InNd2Ge2 (P4/mbm)
functional: r2SCAN
free-carrier plasma energy without interband screening: 3.41 eV
lowest bare plasma energy over all polarisations: 3.05 eV
lowest bulk plasmon energy: 14.13 eV
solar absorptivity of the opaque material: 45 %
luminous transmittance T_lum for a 10 nm thin film: 19 %
width of the hyperbolic region: 0.00 eV